HgAl2S4 in I-4, on the lattice of HgGa2S4
functional: AM05
electron effective mass m*: 0.26 m₀

CuCd$_{2}$GaS$_{4}$ in I$\bar{4}$2m
functional: PBE+D3(BJ)+U
electron effective mass m*: 0.13 m₀

PbHgS$_{2}$ in P3m1
functional: mBJ
electron effective mass m*: 0.30 m₀

B$_{2}$CS in R3m, pressure: 4.5 GPa
functional: r²SCAN
electron effective mass m*: 0.38 m₀

Zr$_{3}$SnO$_{8}$ in R$\bar{3}$
functional: TPSS
electron effective mass m*: 0.86 m₀

ZrO$_{2}$ in P4$_{2}$/nmc, +1.2% [110] uniaxial strain
functional: GGA-PBEsol
electron effective mass m*: 0.75 m₀

Pb$_{3}$MgNb$_{2}$O$_{9}$ in P$\bar{3}$m1
functional: GGA-PBE
electron effective mass m*: 0.32 m₀

Na$_{2}$La$_{2}$Ti$_{3}$O$_{10}$ in I4/mmm
functional: LDA
electron effective mass m*: 0.55 m₀

Li$_{3}$PS$_{4}$ in I$\bar{4}$2m, +1% [110] uniaxial strain
functional: RPBE+D3
remark: doubtful
electron effective mass m*: 1.28 m₀

halite (NaCl)
functional: r²SCAN
electron effective mass m*: 0.40 m₀

SiGe in C2/m, +0.75% biaxial strain in the (100) plane
functional: GFN1-xTB (tight binding)
remark: doubtful
electron effective mass m*: 0.30 m₀

Al$_{4}$P$_{3}$As in Pm
functional: MS2
remark: doubtful
electron effective mass m*: 0.33 m₀